DFT results

[r2SCAN+rVV10] hydroxylated (101) face of α-cristobalite SiO2 with 4.9 OH nm⁻² present as single silanols, band of the O-H stretch of hydrogen-bonded OH bonded to Si (the higher in wavenumber of 2 such; one mode per cell) at the reacting site after the step O-H* + RuCpEt(CO)2 → O-Ru(C5H5)(CO)2* + C2H6, 1.6 nm² cell (remark: not checked against measurements; the product may have lower forms): out-of-plane IR intensity per cell = 5.6 km/mol
[GGA-PBEsol] amorphous InGaZnO4 with 6.9 OH per nm², band of the bend of OH bonded to Ga (one mode per cell) at the reacting site after the step O-SiH3* + H2O → O-SiH2(OH)* + H2 (earlier: SiH3(NiPr2) binds at O-H and loses NiPr2 as HNiPr2), 1.2 nm² cell (remark: not checked against measurements; one small patch, and a learned potential made the glass; the product may have lower forms; rough, from few k-points): integrated IR absorption intensity per cell, summed over both in-plane polarisations = 120 km/mol
[GGA-PBEsol] otherwise unpassivated Si(001)-2×1 surface, band of the C-H stretch of CH bonded to three Si (one mode per cell) at the reacting site before the step Cl* + H* → HCl(g) (at neighbouring atoms of two dimers in one row (Si-Cl and C-H)), 2.4 nm² cell (remark: not checked against measurements): out-of-plane IR intensity per cell = 0.7 km/mol
[rev-vdW-DF2] (0001)-oriented α-Al2O3 with a hydroxylated surface (15.3 bridging OH sites/nm²), band of the rock of CH3 bonded to Al (mixed with the bend of OH bonded to two Al; antisymmetric Al-C stretch of CH3 bonded to Al; the 3rd highest in wavenumber of 3 such; 7 modes per cell) at the reacting site after the step O-SiMe3* + Al2Me6 → O-Al2Me5* + SiMe4 (earlier: SiMe3(NMe2) binds at O-H and loses NMe2 as HNMe2), 1.4 nm² cell (remark: not checked against measurements; the product may have lower forms; less sure, as it couples to atoms that were held): out-of-plane IR intensity per cell = 8.5 km/mol
[rev-vdW-DF2] bare Ru(0001) surface, band of the rock of CH2 bonded to C and three Ru (one mode per cell) at the reacting site before the step Et* → CH2=CH2* + H* (earlier: Et is adsorbed alone), 1.0 nm² cell (remark: not checked against measurements): out-of-plane IR intensity per cell = 0.0 km/mol
[rev-vdW-DF2] bare Mo(110) surface, band of the rock of CH3 bonded to Mo and Si (mixed with the rock of CH3 bonded to Si; the highest in wavenumber of 3 such; one mode per cell) at the reacting site after the step SiMe3(NMe2) → SiMe3* + NMe2*, 1.1 nm² cell (remark: not checked against measurements; the product may have lower forms): out-of-plane IR intensity per cell = 20 km/mol
[rev-vdW-DF2] β-Si3N4(0001) with 6.0 NH2 and 6.0 NH per nm², band of the bend of NH bonded to two Si (the highest in wavenumber of 3 such; one mode per cell) at the reacting site after the step N-H* + B2H6 → N-B2H5* + H2, 1.5 nm² cell (remark: not checked against measurements; the product may have lower forms): out-of-plane IR intensity per cell = 12 km/mol
[GGA-PBEsol] bare Ge(100), with buckled dimers (p(2×2)), band of the antisymmetric N-C stretch of CH3 bonded to N (one mode per cell) at the reacting site after the step SiMe3(NMe2) → SiMe3* + NMe2*, 1.3 nm² cell (remark: not checked against measurements; the product may have lower forms): out-of-plane IR intensity per cell = 5.9 km/mol